Simulation summary

an adatom of W on free-standing monolayer WSe2 (2H) under 2% biaxial compression; HSE (remark: the same atoms are lower as another defect; such values missed their lab check); (+/0) level relative to the valence band maximum 0.58 eV; (+/0) level's depth below the conduction band minimum 1.57 eV; position of the +1/0 defect transition level relative to E$_{vac}$ -4.82 eV; (0/−) level relative to the valence band maximum 2.32 eV; (0/−) level's depth below the conduction band minimum -0.17 eV; position of the 0/-1 defect transition level relative to E$_{vac}$ -3.08 eV
4H-SiC (P63mc), F on C's site next to Ti on Si's site, in its lowest form at each charge; DD-r2SCAN (remark: not checked against measurements); (3+/+) level relative to the valence band maximum 1.14 eV; pressure coefficient of ε(+3/+1) − E$_{V}$ -2 meV/GPa; pressure derivative of the (+3/+1) level depth below the conduction-band minimum 5 meV/GPa
one Ca interstitial in phosphorus-doped silica glass with one P per eight Si, most stable site in each amorphous cell, cell-averaged; HSE06 on r2SCAN geometries (remark: not checked against measurements; the glass is a bond-switching model); (2+/0) level relative to the valence band maximum 3.64 eV
rhombohedral perovskite LaAlO$_{3}$, Ti-for-La substitution (Ti$_{La}$); HSE (remark: less sure for a partly filled d or f shell; r2SCAN misplaces the host's 4f levels; the host's gap may be too narrow; this method missed its lab check); (+/0) level relative to the valence band maximum 2.48 eV; (+/0) level's depth below the conduction band minimum 3.00 eV; (0/−) level relative to the valence band maximum 3.98 eV; (0/−) level's depth below the conduction band minimum 1.50 eV